| crystal | symmetry | system | method | remark | result |
|---|---|---|---|---|---|
| α-cristobalite SiO2(101) surface with 4.9 Si-CH3 groups per nm² | - | N atom (in C2H6N; bonded to 2 C, and to C of the surface) of reacted Sn(NMe2)4 (split into C7H21N3Sn (with CH3 from the slab, with no bond to the surface) and C2H6N (on Si)), surface concentration Γ = 0.61 nm⁻² | PBEsol ΔSCF on r2SCAN+rVV10 geometries | not checked against measurements; other products may be lower | ΔBE(N 1s) relative to N bound to 2 C and Sn in TDMASn vapor 1.39 eV |
| hafnia | Pca21 | diffusion of interstitial tantalum, path: the lowest for long-range travel along one line, charge +2 | DFT (PBEsol) | depends on the cell's size; a rival form or path lies close; the supercell may bias an open shell's anisotropy; not checked against measurements | slope of migration energy vs. tensile biaxial strain in the (001) plane -110 meV/%; strain sensitivity of the diffusion (migration) barrier, ∂E_m/∂ε, uniaxial stress along [100], tension positive -96 meV/% |